Cu5Pt2 in C2/c by r2SCAN → volume 12.7 Å³/atom
Ta2V in P4/mmm by PBEsol+DMFT → largest lasting moment of a d shell in the paramagnet 0.512 μB, largest instantaneous moment of a d shell 1.918 μB, mass enhancement of the quasiparticles 1.238
Cd3O12Sn3W in R3, Cd_Sn^0, cell size N_atoms = 38 by r2SCAN+D3(BJ) → net spin moment of the cell 2 μB, largest spin moment on one atom 0.353 μB
CaF2-type nickel disilicide by MACE-MPA-0 (machine-learned potential) → shear modulus (Hill average) 49.87 GPa, Young's modulus (Hill average) 135.8 GPa, elastic constant C11 219.7 GPa, elastic constant C12 135.8 GPa, elastic constant C44 56.01 GPa, Poisson's ratio (Hill average) 0.362
Sc6IrAs2 in P-62m, (10-10) surface, 6.3 Å film by r2SCAN+D3(BJ)-ATM+SOC → work function 3.14 eV
GaO2V, (11-20)-oriented film, thickness ≈ 8 Å, indices referred to the ordered cell, In substituted for the outermost Ga by LDA+U (remark: doubtful: the cells may be in different spin or electronic states, so their differences needn't come from the stated change) → density of states within about 0.2 eV of the Fermi level 0.243 states/eV per atom
Ge6SSe4Te in P1, Va_Se^0 (site 2 of 4), cell size N_atoms = 24 by r2SCAN → computed widest gap near the Fermi level 0.247 eV, computed gap between filled and empty levels 0.000 eV
Al2Zr3 in P4_2/mnm by r2SCAN → density of states within about 0.4 eV of the Fermi level 0.949 states/eV per atom